[r2SCAN meta-GGA] tetragonal Ba₃Cu₂Sc₂O₅S₂ [I4/mmm, #139]: highest phonon frequency = 770 cm-1, highest longitudinal phonon frequency at gamma = 770 cm-1, mean phonon frequency = 234 cm-1, Debye temperature of the mean phonon frequency = 450 K, widest phonon gap = 41 cm-1, zero point energy = 43.6 meV/atom
[r2SCAN meta-GGA] hexagonal NaBe₄SbO₇ [P6₃mc, #186] (remark: signs depend on the cell's orientation): second-harmonic coefficient (d33) = 0.42 pm/V, second-harmonic coefficient (d31) = -0.21 pm/V
[r2SCAN meta-GGA] W5Ge3 [I4/mcm]: mean phonon frequency (W) = 125 cm-1, mean phonon frequency (Ge) = 210 cm-1
[r2SCAN meta-GGA] tetragonal Sc₂S [P4/nmm, #129]: nearest neighbours (Sc–S) = 2.54 Å
[r2SCAN meta-GGA] tetragonal niobium arsenide (NbAs) [I4₁md, #109], As 3d core-level photoemission, reference: arsenic, in space group 166: binding energy from the Fermi level = 40.54 eV, binding energy shift = -1.16 eV, initial state part of the shift = -1.16 eV, screening part of the shift = 0.00 eV
[r2SCAN+U] monoclinic Sr₂Co(BO₃)₂ [C2/m, #12]: highest phonon frequency = 1372 cm-1, highest longitudinal phonon frequency at gamma = 1372 cm-1, mean phonon frequency = 460 cm-1, Debye temperature of the mean phonon frequency = 883 K, widest phonon gap = 230 cm-1, zero point energy = 85.6 meV/atom
[r2SCAN meta-GGA] Co5B16 [Pmma]: mean on site force constant (Co) = 245 N/m, mean on site force constant (B) = 287 N/m
[r2SCAN meta-GGA] monoclinic Ag₃BiCd₂O₆ [C2/m, #12]: mean phonon frequency = 261 cm-1, Debye temperature of the mean phonon frequency = 501 K, widest phonon gap = 17 cm-1, zero point energy = 48.5 meV/atom, isochoric specific heat at 298 K = 0.296 J/(g K)